compound; functional; remark; result
hexagonal WB₂(0001) on hexagonal InGaO₃(0001); r2SCAN+rVV10; -; "shortest interatomic distance across the interface 2.02 Å; dipole-induced potential shift at the interface 0.48 eV"
GaN/In₀.₁₂₅Al₀.₆₈₇₅Ga₀.₁₈₇₅N interface, strained to GaN (101̄0); HSE06+SOC; -; "conduction band discontinuity ΔE_c (positive if higher in In₀.₁₂₅Al₀.₆₈₇₅Ga₀.₁₈₇₅N) 0.274 eV; calculated energy gap of GaN 3.222 eV"
NiSi₂/Si(111) interface, with As segregation; r2SCAN with HSE06 band edges; this method failed its lab check; "n-type Schottky barrier 0.02 eV; p-type Schottky barrier 1.09 eV"
monolayer GaSe on Cu(111); r2SCAN+rVV10 with HSE06 band edges; this method failed a lab check: a barrier's change between two contacts, against spectra; "n-type Schottky barrier 0.687 eV; p-type Schottky barrier 2.301 eV"
AgMg(110)/Ru-terminated caesium chloride-type RuSi(111) interface; r2SCAN+rVV10; -; "work of separation 2.57 J/m²; effective work of adhesion min(W_sep, 2γ_metal) 2.18 J/m²; contact angle 0 °; interfacial distance 1.86 Å"
a-HfSiO₄ with a Bi₃Ta overlayer; r2SCAN; a learned potential made the glass; "metal work function after separation from the dielectric 4.058 eV; work of separation with slabs frozen at the interface geometry 0.139 J/m²"
monoclinic Pt₆Si₅(001)/trigonal La₂O₂Se(0001); r2SCAN+rVV10 with HSE06 band edges; this method failed a lab check: a barrier's change between two metals on one substrate; "n-type Schottky barrier 0.74 eV; p-type Schottky barrier 2.52 eV"
NiSi₂/Si(111) interface, with S segregation; r2SCAN with HSE06 band edges; this method failed its lab check; "n-type Schottky barrier 0.32 eV; p-type Schottky barrier 0.80 eV"
crystalline VC on amorphous ZrO2 with 4.5 O/nm² between them; r2SCAN; a learned potential made the glass; metal work function after separation from the dielectric 5.331 eV
AlAs0.75Sb0.25/Al0.0625Ga0.9375As0.6875Sb0.3125 on InP(110); HSE06+SOC; -; "conduction band discontinuity ΔE_c (positive if higher in Al₀.₀₆₂₅Ga₀.₉₃₇₅As₀.₆₈₇₅Sb₀.₃₁₂₅) -0.463 eV; valence band discontinuity ΔE_v (positive if higher in AlAs₀.₇₅Sb₀.₂₅) -0.500 eV; calculated energy gap of AlAs₀.₇₅Sb₀.₂₅ 1.599 eV; calculated energy gap of Al₀.₀₆₂₅Ga₀.₉₃₇₅As₀.₆₈₇₅Sb₀.₃₁₂₅ 0.636 eV"
4H SiC(112̄0) covered by monoclinic Ta₂O₅(100); r2SCAN+rVV10 with HSE06 band edges; -; "valence band discontinuity ΔE_v (positive if higher in Ta₂O₅) -2.15 eV; conduction band discontinuity ΔE_c (positive if higher in Ta₂O₅) -0.61 eV"
phosphorene on In2Se3-tet; r2SCAN+rVV10 with HSE06 band edges; -; conduction band discontinuity ΔE_c (positive if higher in phosphorene) 0.163 eV